First-principles data

dissociation of adsorbed HCOOH to adsorbed HCOO and H on Ru(0001) with 2.5 preadsorbed acetylacetonate ligands per nm², 1.59 nm² cell, acac: acetylacetonate; RPBE//rev-vdW-DF2 (remark: any barrier to entering the layer is left out; the top lies below the separated reactants or products); transition-state energy referenced to the vapor-phase reactant 0.44 eV